[SevenNet-l3i5 (machine-learned potential)] BaNiSn3 (space group I4mm): cell volume per atom = 26 Å^3/atom
[RPA@r2SCAN] ZrRuFeSn (space group P4/nmm): configurational energy (F-43m ordering taken as zero) = -4.124 meV atom⁻¹
[LDA] La2MnIr4As3 (space group P-4m2) (remark: not the ground state; doubtful: it includes the strain energy of another functional's geometry): formation energy = -0.7 eV atom⁻¹
[r2SCAN] ZrTi3O8 (space group Pm), -2.4% uniaxial strain along [010]: first-shell Ti bond distance (max.) = 2.093 Å, mean lateral strain ε_lat = 0.477 %
[HSE06] LaAg2O4 (space group I4_1/a), +0.75% equibiaxial strain in (001): calculated VBM–CBM gap = 0.0 eV
[r2SCAN] Nb3Ta2Mo2 (space group R-3m): density of states N(E) averaged over approximately EF ± 0.2 eV = 0.947 states/eV per atom, GH = 49.88 GPa, Hill-averaged Young's modulus = 138.5 GPa, second-order elastic constant C11 = 261.6 GPa, second-order elastic constant C12 = 184.8 GPa, second-order elastic constant C13 = 166.3 GPa
[r2SCAN] BaIrPtO6 (space group P312): largest local magnetic moment (spin contribution) = 1.364 μ_B
[r2SCAN] Cu8Ti3 (space group C2/m): Ti-site bond length averaged over the 12 nearest neighbours = 2.635 Å
[MACE-MPA-0 (machine-learned potential)] CaLuCuS3 (space group Cmcm): frequency of the lowest Γ-point optical mode (negative values denote imaginary frequencies) = 58.21 cm-1
[PET-MAD-S 1.6 (machine-learned potential)] Y2AuCu (space group Pmc2_1): B0 = 75 GPa
[r2SCAN] Sc2MnC2 (space group C2/m): index of refraction at 589 nm = 2.812, index of refraction at 193 nm = 1.480, absorption index k at 193 nm = 1.784
[r2SCAN] Si5Se6 (space group C2/m): Si-site bond length averaged over the 6 nearest neighbours = 2.667 Å
[r2SCAN+D4] CH8N4O4Se (space group P-1) (remark: doubtful: it includes the strain energy of another functional's geometry): formation energy = -0.5 eV atom⁻¹
[MACE-MPA-0+D3(BJ) (machine-learned potential)] CaZnAsI (space group R-3m): frequency of the lowest Γ-point optical mode (negative values denote imaginary frequencies) = 28.47 cm-1
[PBEsol] Hf3TiS8, sheet, +3% biaxial strain in its plane: E_vac − E_CBM = 5.6 eV
[rev-vdW-DF2] AgZnBi (space group Cmcm): calculated VBM–CBM gap = 0.0 eV